## InHf2Te4 (P2/m)
r2SCAN+rVV10 results
interband ε2 (0.5 eV): 6.0
interband ε2 (0.75 eV): 2.8
interband ε2 (1 eV): 3.3
interband ε2 (1.25 eV): 8.6
interband ε2 (1.5 eV): 11
interband ε2 (2 eV): 9.3

## AgVO(AsO4) (P21/c)
DFT-HSE06 results
sizes of the largest moments within atomic spheres (V): 0.74 μB